DFT results

## Pb3SnSe4, (110) thin film, about 12 Å thick ({100} on the underlying cubic axes), with Zn for the outermost Sn
PBEsol results
E_vac − E_VBM: 4.29 eV

## Ba3Ni2RuIr3As6 [F222]
SOGGA results
calculated bandgap energy: 0.00 eV